Compound & Case & Theory & Remark & Minimum log10 ratio of the uptake rate on Co(0001) to that on SiO₂ at 150 °C & Upper bound on log10 of the uptake-rate ratio, Co(0001) to SiO₂, at 150 °C \\
\hline
pristine Co(0001) compared to a-SiO₂ with a surface OH density of 4.1 per nm² & initial uptake of dicarbonyl(methylcyclopentadienyl)(nitrosyl)molybdenum with no inhibitor, precursor pressure of 10 Pa & transition-state theory on optB88-vdW//r2SCAN+rVV10 (no better than guessing on published processes) & r2SCAN+rVV10 missed its lab check on sticking probabilities; first steps on ideal surfaces, not a film's selectivity; one patch of a glass that a learned potential made; the limits are for a further step that takes 1 s or no time; the slab has a lower form; this approach missed its lab check on selectivity; uptake on Co(0001) may be too high & 0.0 & 11.1 \\